According to r2SCAN+U, manganese(III) orthophosphate (MnPO₄) (space group C2/c, #15) has a compression modulus of 90 GPa. In experiments on LiYF4 (I41/a), the bulk modulus is 81 GPa. At the r2SCAN+rVV10 level, lithium yttrium tetrafluoride (LiYF₄) (space group I4₁/a, #88) shows a compression modulus of 91 GPa. According to r2SCAN+U, RbFeO₃ (rubidium iron oxide) (space group Pnma, #62) has a compression modulus of 26 GPa. According to r²SCAN, Pd₂SbTe₂ (space group P6₃/mmc, #194) has a compression modulus of 55 GPa. At the r²SCAN level, Zr₆ON₂ (space group Pnnm, #58) shows a compression modulus of 164 GPa. According to r2SCAN+rVV10, Ag₂Te₂S (space group C2/m, #12) has a compression modulus of 52 GPa. According to r²SCAN, ThMgAsN (space group P4/nmm, #129) has a compression modulus of 77 GPa. At the r²SCAN level, ZrPd₁₆Au₈Zn₁₁Al₁₂ (space group P3̄m1, #164) shows a compression modulus of 154 GPa. According to r²SCAN, intermetallic Sc₅Ir₄Ga (space group Pmma, #51) has a compression modulus of 151 GPa. According to r²SCAN, Mn2SnN3 (space group Cmc21) has a compression modulus of 136 GPa. According to r²SCAN, TiAlSi (titanium aluminum silicide) (space group P4/nmm, #129) has a compression modulus of 118 GPa. At the r2SCAN+rVV10 level, Cd30TiSe32 (space group P-43m) shows a compression modulus of 48 GPa. According to r²SCAN, Mg₂Cu₃Si (magnesium copper silicide) (space group P4₁32, #213) has a compression modulus of 110 GPa. At the r²SCAN level, Nb₂Cu₂GeSi (space group P4mm, #99) shows a compression modulus of 186 GPa. According to r2SCAN+rVV10, CsNdS2 (space group R-3m) has a compression modulus of 44 GPa. At the r2SCAN+U level, PdGe7V8O32 (space group Fmm2) shows a compression modulus of 257 GPa. At the DFT-LDA level, Zr5Mo2Ge2C6 (space group P63/mmc) shows a compression modulus of 222 GPa. According to GGA-PBEsol, intermetallic Zr₂Sn (space group P6₃/mmc, #194) has a compression modulus of 117 GPa. According to r²SCAN, intermetallic Fe₃Co₄Ga (space group Im3̄m, #229) has a compression modulus of 204 GPa. At the r2SCAN+rVV10 level, MnIn23As8Se23Br (space group Cm) shows a compression modulus of 32 GPa. According to r2SCAN+rVV10, Al4SbAs3 (space group P-43m) has a compression modulus of 71 GPa. According to r2SCAN+rVV10, Ge₁₇Se₂ (space group R3̄m, #166) has a compression modulus of 70 GPa. At the r²SCAN level, disodium disilicate (Na₂Si₂O₅) (space group Pccn, #56) shows a compression modulus of 52 GPa. At the r2SCAN+rVV10 level, beta-strontium carbodiimide shows a compression modulus of 65 GPa.